Computed values

When hole-type charge carriers in LaV3O9 (lanthanum vanadium oxide) in C222_1, orthorhombic is calculated with r2SCAN + SOC, the S (900 K, doping 1e+18 cm⁻³) is 782 μV/K, the S (900 K, doping 1e+19 cm⁻³) is 583 μV/K, the S (900 K, doping 1e+20 cm⁻³) is 384 μV/K and the S (900 K, doping 1e+21 cm⁻³) is 182 μV/K.

When conduction electrons in CdZn2O3 (cadmium zinc oxide) in Cc, monoclinic is calculated with HSE06 + SOC, the S (900 K, doping 1e+18 cm⁻³) is -442 μV/K, the S (900 K, doping 1e+19 cm⁻³) is -250 μV/K and the S (900 K, doping 1e+20 cm⁻³) is -95 μV/K.

When conduction electrons in cubic silver(I) oxide is calculated with r2SCAN + SOC (remark: The undoped crystal's own electrons and holes change the coefficient by 10 μV/K or more up to 10¹⁹ per cm³ at 300 K, up to 10¹⁹ at 600 K and up to 10²⁰ at 900 K, and the second set's often at heavier doping and lower temperature too. Those values hang on the gap, and on giving electrons and holes the same relaxation time. r2SCAN usually makes a gap too narrow. HSE06 gives these bands a gap of 0.99 eV), the S (900 K, doping 1e+18 cm⁻³) is -65 μV/K, the S (900 K, doping 1e+19 cm⁻³) is -84 μV/K and the S (900 K, doping 1e+20 cm⁻³) is -142 μV/K.

When holes in HgZnSe2 in Cm is calculated with HSE06 + SOC, the S (900 K, doping 1e+18 cm⁻³) is 579 μV/K, the S (900 K, doping 1e+19 cm⁻³) is 444 μV/K, the S (900 K, doping 1e+20 cm⁻³) is 260 μV/K and the S (900 K, doping 1e+21 cm⁻³) is 114 μV/K.

When conduction electrons in zeta-niobium(V) oxide is calculated with r2SCAN + SOC, the S (900 K, doping 1e+18 cm⁻³) is -796 μV/K, the S (900 K, doping 1e+19 cm⁻³) is -598 μV/K, the S (900 K, doping 1e+20 cm⁻³) is -401 μV/K and the S (900 K, doping 1e+21 cm⁻³) is -212 μV/K.

When hole-type charge carriers in orthorhombic perovskite calcium zirconium sulfide is calculated with r2SCAN + SOC, the S (900 K, doping 1e+18 cm⁻³) is 666 μV/K, the S (900 K, doping 1e+19 cm⁻³) is 470 μV/K, the S (900 K, doping 1e+20 cm⁻³) is 284 μV/K and the S (900 K, doping 1e+21 cm⁻³) is 142 μV/K.

We ran HSE06 + SOC on hole-type charge carriers in BaCu2P4 (barium copper phosphide) in Fddd, orthorhombic and found that its S (900 K, doping 1e+18 cm⁻³) is -2 μV/K, its S (900 K, doping 1e+19 cm⁻³) is 0 μV/K, its S (900 K, doping 1e+20 cm⁻³) is 25 μV/K and its S (900 K, doping 1e+21 cm⁻³) is 74 μV/K.

We ran r2SCAN + SOC on conduction electrons in zinkosite (zinc sulphate) and found that its S (900 K, doping 1e+18 cm⁻³) is -540 μV/K, its S (900 K, doping 1e+19 cm⁻³) is -343 μV/K and its S (900 K, doping 1e+20 cm⁻³) is -160 μV/K.